First-principles data

DFT-HSE06 gives fresnoite (Ba2O8Si2Ti) a computed lowest direct bandgap of 5.92 eV and a computed band gap with SOC of 5.85 eV. DFT-HSE06 gives rhombohedral ordered Mg0.5Cd0.5In2S4 in R3m a computed lowest direct bandgap of 1.75 eV and a computed band gap with SOC of 1.69 eV. DFT-HSE06 gives trigonal F2MgO6S2 in P-3 a computed lowest direct bandgap of 8.68 eV and a computed band gap with SOC of 8.37 eV. DFT-HSE06 predicts that C6H2Cl3I in P21/c has a computed lowest direct bandgap of 4.30 eV, a computed band gap with SOC of 4.19 eV and a computed smallest direct gap including spin–orbit coupling (SOC) of 4.23 eV. DFT-HSE06 predicts that CaAl2Si2O7(OH)2·H2O in Pnma has a computed lowest direct bandgap of 7.11 eV and a computed band gap with SOC of 7.11 eV. r2SCAN+U+rVV10 gives TlMnSn2Cl8 in P-1 a computed lowest direct bandgap of 0.77 eV and a computed band gap with SOC of 0.67 eV. DFT-HSE06 predicts that monoclinic Np2PaSe6Tl2 in C2/m has a computed lowest direct bandgap of 2.05 eV. DFT-HSE06 predicts that La10Bi8O27 in P1 has a computed lowest direct bandgap of 2.22 eV, a computed band gap with SOC of 2.10 eV and a computed smallest direct gap including spin–orbit coupling (SOC) of 2.10 eV. DFT-HSE06 gives orthorhombic BaS3Sn in Pnma a computed lowest direct bandgap of 1.94 eV, a computed band gap with SOC of 1.68 eV and a computed smallest direct gap including spin–orbit coupling (SOC) of 1.91 eV. DFT-HSE06 gives monoclinic Cl2PdSe2 in C2/m a computed lowest direct bandgap of 0.65 eV and a computed band gap with SOC of 0.53 eV. DFT-HSE06 gives orthorhombic CuInO5P in Pnma a computed lowest direct bandgap of 4.21 eV. r2SCAN+rVV10 gives trigonal Cl6LiPaRb in P-31c a computed lowest direct bandgap of 1.35 eV and a computed band gap with SOC of 1.07 eV. DFT-HSE06 gives monoclinic Pu2Rb3Te6Th in C2/m a computed lowest direct bandgap of 0.35 eV. DFT-HSE06 gives triclinic C20H15Br2NO in P-1 a computed lowest direct bandgap of 3.23 eV and a computed band gap with SOC of 3.16 eV. DFT-HSE06 gives tetragonal Cl4Fr2Ge in I4/mmm a computed lowest direct bandgap of 2.20 eV, a computed band gap with SOC of 2.14 eV and a computed smallest direct gap including spin–orbit coupling (SOC) of 2.14 eV. DFT-HSE06 gives rhombohedral KLuTe2 in R-3m a computed lowest direct bandgap of 3.14 eV, a computed band gap with SOC of 1.65 eV and a computed smallest direct gap including spin–orbit coupling (SOC) of 2.75 eV.